Calculated properties

- TaNbAl6 (C2/m), Ge substituting for Al (next to 8 Al, 1 Nb and 3 Ta), 1 in 18: DFT (PBEsol) substitution energy E_sub 0.56 eV
- spinel Cr₂CdO₄ (Fd3̄m, cubic), Al-for-Cd substitution, 1/4 substitution: vdW-DF (remark: doubtful: it includes the strain energy of another functional's geometry) substitution energy E_sub -2.25 eV
- VCo2Si6 (P-3m1), Sn substituting for Si (next to 1 Co, 3 Si and 3 V), 1 in 24: DFT-LDA (remark: doubtful: it includes the strain energy of another functional's geometry) substitution energy E_sub 1.15 eV
- Ga₂In₃As₂Sb₃ (Cm, monoclinic), Se-for-As substitution (next to 3 Ga and 1 In), 1/6 substitution: MACE-MPA-0 (machine-learned potential) substitution energy E_sub -0.20 eV
- monoclinic Ga₂O₃, P-for-O substitution (site 1 of 3), 1/18 substitution: PBE+D3(BJ) (remark: doubtful: it includes the strain energy of another functional's geometry) substitution energy E_sub 5.80 eV
- 4H-ZnS, Au-for-Zn substitution (site 1 of 2), 1/16 substitution: PBEsol+D3(BJ) (remark: doubtful: it includes the strain energy of another functional's geometry) substitution energy E_sub 2.72 eV
- MoWN₂ (P6₃/mmc, hexagonal), Ti-for-W substitution, 1/8 substitution: PET-MAD-S 1.6 (machine-learned potential) substitution energy E_sub -3.70 eV
- W2MoVS8 (Pmm2), Nb substituting for W (site 2 of 2), 1 in 4: PET-OMat-S (machine-learned potential) (remark: doubtful: it includes the strain energy of another functional's geometry) substitution energy E_sub -0.37 eV
- ZrSeF₂ (P4/mmm, tetragonal), Nb-for-Zr substitution, 1/8 substitution: DFT (PBE) substitution energy E_sub 3.04 eV
- Ga₂Y (P6/mmm, hexagonal), Al-for-Ga substitution, 1/16 substitution: SevenNet-l3i5 (machine-learned potential) substitution energy E_sub 0.15 eV
- MoWO₆ (P4mm, tetragonal), Ta-for-W substitution, 1/4 substitution: r2SCAN+rVV10 (remark: doubtful: it includes the strain energy of another functional's geometry) substitution energy E_sub -0.87 eV
- Nb2SC MAX phase (P63/mmc), N substituting for C, 1 in 8: DFT (PBE) (remark: doubtful: it includes the strain energy of another functional's geometry) substitution energy E_sub -0.20 eV
- Cd₃SSe₂ (R3, rhombohedral), P-for-S substitution (site 2 of 2), 1/4 substitution: DFT (PBE) substitution energy E_sub 2.25 eV
- LiZn3SbO6 (R-3c), Cd substituting for Li, 1 in 4: DFT (PBEsol) substitution energy E_sub 3.59 eV
- AlB₂P₂As (Imm2, orthorhombic), Sn-for-Al substitution, 1/5 substitution: LAK (remark: doubtful: it includes the strain energy of another functional's geometry) substitution energy E_sub 3.06 eV
- 1T-SnS₂, Sb-for-Sn substitution, doped at 1 in 18, biaxially strained by -1.6% in the (0001) plane: PBE+D3(BJ) substitution energy E_sub 1.11 eV